First-principles data

bare (10-10) face of GaN, surface Ga atom (bonded to 3 N, and to C of the adsorbate; 0.1 Å above the adsorbate-free surface's top heavy atom) beside intact adsorbed C2H4, adsorption density 1.01 nm⁻²
functional: HSE06 ΔSCF on r2SCAN+rVV10 geometries
remark: its lab check passed, but had no case like this; its calibration, in a metal, may not carry over
core-level Ga 2p3/2 binding energy (from the vacuum level of the adsorbate-free surface, calibrated to one measured line): 1121.60 eV

pristine β-Ga2O3(010), surface Ga atom (bonded to 3 O, and to Cl of the adsorbate; 0.2 Å below the adsorbate-free surface's top heavy atom) beside intact adsorbed HfCl4, adsorption density 0.73 nm⁻²
functional: HSE06 ΔSCF on r2SCAN+rVV10 geometries
remark: its lab check passed, but had no case like this; the surface is metastable, as it has a lower form; its calibration, in a metal, may not carry over; at best metastable, as a reacted form is lower; a bond of the surface opens
core-level Ga 2p3/2 binding energy (from the vacuum level of the adsorbate-free surface, calibrated to one measured line): 1123.46 eV